Calculated properties

a-SiO2 (4.1 OH/nm²), reaction O-[C4H12NSi]* + HfCp(NMe2)3 → O-Hf(C5H5)(NMe2)2* + [C4H12NSi]NMe2 (HfCp(NMe2)3 = (cyclopentadienyl)tris(dimethylamido)hafnium) at a full inhibitor layer of bis(dimethylamino)dimethylsilane (bound by SiMe2(NMe2)2 + H* → SiC4H12N* + C2H7N; 2.1 per nm²), 1.45 nm² cell | r2SCAN+rVV10 (remark: an unconfirmed saddle; one patch of a glass that a learned potential made; the slab has a lower form) | Bader charge of the reacting O atom at the transition state: -1.67 e | Bader charge of the reacting Si atom at the transition state: 3.01 e | Bader charge of the reacting Hf atom at the transition state: 2.35 e | Bader charge of the reacting N atom at the transition state: -1.26 e
a-Al2O3 (7.2 OH/nm²), reaction [C11H19O2]* + Mo(CO)6 → [C11H19O2]Mo(CO)5* + CO at a full inhibitor layer of 2,2,6,6-tetramethyl-3,5-heptanedione (enol) (bound by Hthd + OH* → C11H19O2* + H2O; 1.8 per nm²), less one molecule per cell,, 1.11 nm² cell | r2SCAN+rVV10 (remark: one patch of a glass that a learned potential made; the slab has a lower form) | Bader charge of the reacting O atom at the transition state: -1.26 e | Bader charge of the reacting Mo atom at the transition state: 1.44 e | Bader charge of the reacting C atom at the transition state: 1.16 e